compound & system & method & remark & A$_{iso}$(¹³C) [MHz] & dipolar ¹³C hyperfine coupling constant T (A∥ = a$_{iso}$ + 2T) [MHz] & net unpaired spin inside the atomic Voronoi polyhedron [electrons] \\
\hline
diamond (C) & O-vacancy complex, charge +1, spin 1/2, about Cs symmetry, nucleus: C with 3 C at 1.49 to 1.51 Å, with the most spin, mean of 2 alike & PBEsol on HSE06 geometries & may be spin-contaminated & 147 & 46.3 & 0.433 \\
4H-SiC & substitutional Ga on the Si site next to antisite Si on the C sublattice, 4H polytype, charge 0, spin 1/2, on the hexagonal site of Si and the quasi-cubic site of C, about Cs symmetry, nucleus: C with 3 Si at 1.85 to 1.86 Å and 1 Ga at 1.95 Å, 3.28 Å from the atom with the most spin & PBEsol on HSE06 geometries & a mean over unlike nuclei or directions & 3.20 & 4.30 & 0.040 \\